First-principles data

Q: What does PBE give for BaSrH<sub>3</sub>NO<sub>6</sub> in P-6, No. 174 (remark: doubtful: the cell and its end members may not have kept one structure)?
A: The Ba<sub>2</sub>H<sub>3</sub>NO<sub>6</sub>–Sr<sub>2</sub>H<sub>3</sub>NO<sub>6</sub> mixing energy (P-62m endmembers as reference) is 3.122 meV/atom.